Calculated properties

formula  system  theory  remark  result
wurtzite AlN  (Zn(Al) + Ti(Al)) complex, charge +1, spin 1/2, about Cs symmetry, nucleus: N with 3 Al at 1.90 to 1.91 Å and 1 Zn at 2.21 Å, with the most spin  DFT-HSE06  -  ¹⁴N isotropic hyperfine coupling constant 16.9 MHz; ¹⁴N dipolar HFCC A_dip (A∥ = A_iso + 2A_dip) 29.1 MHz; ¹⁴N nuclear quadrupole coupling constant 5.44 MHz; η 0.01; ∫(ρ↑ − ρ↓) dV over the atom's Voronoi cell 0.610 electrons; integrated s spin density inside the atomic PAW sphere 0.014 electrons
wurtzite GaN  (S(N) + Ca(Ga)) complex, charge +1, spin 1/2, about Cs symmetry, nucleus: N with 4 Ga at 1.92 to 1.96 Å, 2.86 Å from the atom with the most spin, mean of 2 alike  r²SCAN on HSE06 geometries  in a test radical the isotropic part was over 25% off the all-electron value  ¹⁴N isotropic hyperfine coupling constant 5.04 MHz; ¹⁴N dipolar HFCC A_dip (A∥ = A_iso + 2A_dip) 3.69 MHz